Formula  Symmetry  Theory  Rigidity modulus [GPa]  E-modulus [GPa]  Poisson's ratio ν  Volumetric mass density [g/cm^3]  Bulk modulus −V(∂P/∂V) [GPa]  A^U
Zr3RhIr2Al3  P-62m, No. 189  r2SCAN  62.1  166  0.34  9.01  171  1.4
Sr2BeP2  Cmc21, No. 36  r2SCAN  30.0  74.5  0.24  3.30  47.1  0.99